monoclinic HgAg2SiOTe2Se in Cm, #8 / DFT (PBEsol) (remark: doubtful: the gap is so narrow that the bands may be inverted) / orientationally averaged effective hole mass (harmonic average): 0.314 m0
rhombohedral BST 50/50 in R3m, #160 / mBJ (remark: doubtful) / orientationally averaged effective hole mass (harmonic average): 1.701 m0
hexagonal nickel(IV) oxide in P63mc, #186, sheet, 2-layer stack / r²SCAN+D3(BJ) (remark: doubtful: two programs disagree under rVV10) / orientationally averaged effective hole mass (harmonic average): 2.994 m0
rhombohedral SrSbO3 in R3, #146 / hybrid DFT (HSE06) / orientationally averaged effective hole mass (harmonic average): 4.673 m0
monoclinic Zn2HgMgS4 in Cm, #8 / DFT (PBEsol) / orientationally averaged effective hole mass (harmonic average): 0.518 m0 / Hill-averaged shear modulus G_H: 23.12 GPa / VRH-averaged elastic modulus E: 62.14 GPa / ω_max(Γ) of the simulation cell: 365.5 cm-1 / ν_VRH: 0.344 / polycrystalline longitudinal sound velocity: 4.551 km s⁻¹
Cs3RbPd2H4 in Amm2 / DFT (r2SCAN) (remark: doubtful) / orientationally averaged effective hole mass (harmonic average): 3.272 m0
MgI2 in R-3m / DFT (LDA) / orientationally averaged effective hole mass (harmonic average): 0.551 m0
rhombohedral AlGaIn2O6 in R-3, #148 / DFT (LDA) / orientationally averaged effective hole mass (harmonic average): 1.450 m0
CuAgNb2O6 in P21 / DFT (PBEsol) / orientationally averaged effective hole mass (harmonic average): 2.859 m0 / mixing enthalpy with respect to P21/c CuNbO3 and P21/c AgNbO3: 19.38 meV per atom
monoclinic uranyl metaborate in C2/c, #15, sheet, 1-layer / PBEsol+U+D4 / orientationally averaged effective hole mass (harmonic average): 5.356 m0
NaSnF2Cl in P21/m / hybrid DFT (HSE06) (remark: doubtful) / orientationally averaged effective hole mass (harmonic average): 1.494 m0
triclinic Cd4Rb4O2SeS3 in P1, #1 / DFT (r2SCAN) / orientationally averaged effective hole mass (harmonic average): 0.819 m0 / mixing enthalpy with respect to C2/m Rb2Cd2OSe2 and C2/m Rb2Cd2OS2: 1.699 meV per atom
monoclinic PdGeS2Se in C2/m, #12 / rev-vdW-DF2 / orientationally averaged effective hole mass (harmonic average): 1.265 m0
tetragonal Ag2MgSiS4 in I-42m, #121 / DFT (r2SCAN) / orientationally averaged effective hole mass (harmonic average): 1.154 m0
trigonal bismuth sulphide in P31c, #159 / DFT (PBEsol) / orientationally averaged effective hole mass (harmonic average): 0.472 m0
Zn3Cd3S4Se2 in P1 / DFT (r2SCAN) / orientationally averaged effective hole mass (harmonic average): 0.363 m0
BiSb3S2Te4 in Pm / r²SCAN+D3(BJ) (remark: doubtful) / orientationally averaged effective hole mass (harmonic average): 0.191 m0
monoclinic Mo2SSe2Te in Cm, #8 / DFT (PBEsol) / orientationally averaged effective hole mass (harmonic average): 1.254 m0
orthorhombic PdRbCsS2 in Imm2, #44 / r²SCAN+SOC / orientationally averaged effective hole mass (harmonic average): 1.310 m0
Tl2ReBr6 in C2/m, sheet, 1 layer / SCAN (remark: not the ground state) / orientationally averaged effective hole mass (harmonic average): 1.630 m0 / largest on-site spin moment: 2.401 μB
rhombohedral CuAgF6 in R-3, #148 / DFT (r2SCAN) / orientationally averaged effective hole mass (harmonic average): 1.362 m0 / Hill-averaged shear modulus G_H: 29.33 GPa / VRH-averaged elastic modulus E: 67.35 GPa / elastic stiffness constant C11: 60.66 GPa / elastic stiffness constant C12: -5.74 GPa / elastic stiffness constant C13: 32.02 GPa
orthorhombic HgCs2Te2 in Ibam, #72 / PBEsol+D3 (remark: doubtful) / orientationally averaged effective hole mass (harmonic average): 1.005 m0
tetragonal AuKC2 in P42/mmc, #131 / DFT (PBEsol) (remark: doubtful) / orientationally averaged effective hole mass (harmonic average): 0.640 m0
monoclinic ordered Hf0.5Ti0.5S2 in C2/m, #12 / r²SCAN+D3(BJ) / orientationally averaged effective hole mass (harmonic average): 0.647 m0